| crystal | system | theory | remark | equilibrium charge state with EF = E_VBM of GaN [e] | favored charge state under n-type-limit conditions, EF = EC of GaN [e] |
|---|---|---|---|---|---|
| an N vacancy with added F near the interface of Si3N4 on the polar faces of GaN | 3.4 Å into the amorphous Si3N4 from interface 1, the Ga face, (0001), of GaN against Si3N4 | DFT (r2SCAN) | one site in one model; shallow levels aren't counted | 2 | 0.00 |